Computed values

| Crystal | Method | Largest Al-C bond length inside the adsorbate [Å] | Longest carbon-carbon bond length in the adsorbate [Å] |
|---|---|---|---|
| Al(N(CH3)2)Cp adsorbed on Al-terminated D023-ZrAl3(110) | rev-vdW-DF2 | 2.51 | 1.46 |